Formula, Symmetry, System, Method, Remark, Result
CuAu-ordered AlGaAs2, -, "substitutional vanadium impurity at the aluminum site, an ordered alloy, with the pure elements as reservoirs", HSE06 hybrid DFT, a hybrid suits this metal reservoir poorly; not checked against measurements, formation energy with Fermi level in mid gap 0.63 eV; most stable charge with Fermi level in mid gap 0.00 e; formation energy with Fermi level at valence band top (charge 0) 0.63 eV; formation energy with Fermi level at valence band top (charge -1) 2.07 eV
GaAl7N8, Cm, "Au on Al's site, an ordered alloy, on the 2a site with 4 N neighbours at a mean 1.90 Å, with the pure elements as reservoirs", rev-vdW-DF2 with HSE06 band edges, not checked against measurements, formation energy with Fermi level in mid gap 7.78 eV; most stable charge with Fermi level in mid gap -1 e
BiSbTe3, P2/m, "Be_Sb, an ordered alloy, with the pure elements as reservoirs", r2SCAN+rVV10 with HSE06 band edges, an unsure finite-size correction; not checked against measurements, formation energy with Fermi level in mid gap 0.14 eV; most stable charge with Fermi level in mid gap -1 e
Zn7MgSe8, F-43m, "Mo_i, an ordered alloy, with the pure elements as reservoirs", rev-vdW-DF2 with HSE06 band edges, a lower state may be missing; not checked against measurements, formation energy with Fermi level in mid gap 4.00 eV; most stable charge with Fermi level in mid gap 2 e
Zn4SeS3, P-43m, "Bi_Se, an ordered alloy, with the pure elements as reservoirs", rev-vdW-DF2 with HSE06 band edges, not checked against measurements, formation energy with Fermi level in mid gap 3.60 eV; most stable charge with Fermi level in mid gap 0.00 e
AlGaSb2, P-4m2, "Na_i, an ordered alloy, with the pure elements as reservoirs", HSE06 hybrid DFT, a lower state may be missing; not checked against measurements, formation energy with Fermi level in mid gap 0.25 eV; most stable charge with Fermi level in mid gap 1 e; formation energy with Fermi level at valence band top (charge +1) -0.30 eV
rhombohedral perovskite AlLaO3, -, "B_La, with the pure elements as reservoirs", HSE06 hybrid DFT, a lower state may be missing; a hybrid suits this metal reservoir poorly; not checked against measurements, formation energy with Fermi level in mid gap 5.75 eV; most stable charge with Fermi level in mid gap 0.00 e; formation energy with Fermi level at valence band top (charge +1) 5.29 eV; formation energy with Fermi level at valence band top (charge 0) 5.75 eV
zinc-blende GaP, F-43m, "Sr on Ga's site, with the pure elements as reservoirs", HSE06 hybrid DFT, not checked against measurements, formation energy with Fermi level in mid gap 1.74 eV; most stable charge with Fermi level in mid gap -1 e; formation energy with Fermi level at valence band top (charge 0) 2.17 eV; formation energy with Fermi level at valence band top (charge -1) 2.87 eV